DFT results

PBEsol run on HgZnTe₂ (P3m1, trigonal) (remark: without LO-TO splitting) finished: top optical phonon = 172 cm⁻¹
PBE run on HgCdS₂ (P4/mmm, tetragonal) (remark: without LO-TO splitting) finished: top optical phonon = 244 cm⁻¹
PET-OMat-S (machine-learned potential) run on NbMoCo₆ (P4/mmm, tetragonal) (remark: without LO-TO splitting) finished: top optical phonon = 246 cm⁻¹
PBEsol run on BaNa₂S₂ (P-3m1, trigonal) (remark: without LO-TO splitting) finished: top optical phonon = 220 cm⁻¹
SevenNet-l3i5 (machine-learned potential) run on Ge3Si5 (Amm2) (remark: without LO-TO splitting) finished: top optical phonon = 437 cm⁻¹
PET-MAD-S 1.6 (machine-learned potential) run on Ge₂Bi₂Se₂Te₃ (Cm, monoclinic) (remark: without LO-TO splitting) finished: top optical phonon = 195 cm⁻¹
r2SCAN run on SrPbO₃ (Pm-3m, cubic) (remark: without LO-TO splitting) finished: top optical phonon = 635 cm⁻¹
PBE+D3(BJ) run on In₄Te₂SeS (P3m1, trigonal) (remark: without LO-TO splitting) finished: top optical phonon = 229 cm⁻¹
PBEsol run on In₂TeSe, freestanding sheet, +1% in-plane uniaxial strain perpendicular to the shortest lattice vector (remark: without LO-TO splitting) finished: top optical phonon = 211 cm⁻¹
PBEsol run on LuIn2Ga (P4/mmm) (remark: without LO-TO splitting) finished: top optical phonon = 155 cm⁻¹
PBEsol run on Ca₂ZnN₂ (I4/mmm, tetragonal), +2.4% biaxial strain in (001), no Poisson relaxation (remark: without LO-TO splitting) finished: top optical phonon = 675 cm⁻¹
PBEsol run on Ba₂RuTiO₆ (P4/mmm, tetragonal) (remark: without LO-TO splitting) finished: top optical phonon = 659 cm⁻¹
PBE run on TiHfCN (P4/mmm, tetragonal), under biaxial strain of -1% in the (001) plane (remark: without LO-TO splitting) finished: top optical phonon = 622 cm⁻¹
MACE-MPA-0 (machine-learned potential) run on cubic KNbO₃, under biaxial strain of -1% in the (001) plane (remark: without LO-TO splitting) finished: top optical phonon = 469 cm⁻¹ [measured: unstrained KNbO3 (cubic, Pm-3m): highest zone-centre phonon = 815 cm⁻¹ (1180 K, LO3 mode, IR reflectance)]
PET-OMat-S (machine-learned potential) run on Cd₂SSe (P3m1, trigonal), same cell size and shape as Hg₂SSe (remark: without LO-TO splitting) finished: top optical phonon = 234 cm⁻¹
PBEsol run on rhombohedral perovskite BiAlO₃, 2.5 GPa (remark: without LO-TO splitting) finished: top optical phonon = 733 cm⁻¹
PBEsol run on Ba₂ZrPbO₆ (I4/m, tetragonal), under biaxial strain of +1.6% in the (001) plane (remark: without LO-TO splitting) finished: top optical phonon = 709 cm⁻¹
PBEsol run on NaTiAs (P4/nmm, tetragonal) (remark: without LO-TO splitting) finished: top optical phonon = 303 cm⁻¹
LDA run on β-SnSe (Cmcm), -1% biaxial strain in the (010) plane (remark: without LO-TO splitting) finished: top optical phonon = 162 cm⁻¹
MACE-MPA-0 (machine-learned potential) run on MgCuO2 (P-6m2) (remark: without LO-TO splitting) finished: top optical phonon = 496 cm⁻¹
PET-OMat-S (machine-learned potential) run on TaNbP₂ (P-6m2, hexagonal) (remark: without LO-TO splitting) finished: top optical phonon = 407 cm⁻¹
SevenNet-0 (machine-learned potential) run on Zr₃Co₃GeSi₂ (P-62m, hexagonal) (remark: without LO-TO splitting) finished: top optical phonon = 322 cm⁻¹
LDA run on Mo3S4Se2, sheet, +1% biaxial strain in its plane (remark: without LO-TO splitting) finished: top optical phonon = 453 cm⁻¹
PBEsol run on Co2PBr (P-6m2), -1.5% biaxial strain in the (0001) plane, other dimensions held (remark: without LO-TO splitting) finished: top optical phonon = 441 cm⁻¹